DFT results

At the DFT (PBEsol) level, In₃BP₃As [Amm2] shows a G_VRH of 35.57 GPa, a modulus of elasticity (Hill average) of 91.76 GPa, an isotropic Poisson ratio (VRH) of 0.290, a theoretical Vickers hardness (Hv, empirical model) of 5.371 GPa, a polycrystalline P-wave velocity of 4.951 km s⁻¹ and a polycrystalline transverse sound velocity of 2.693 km s⁻¹.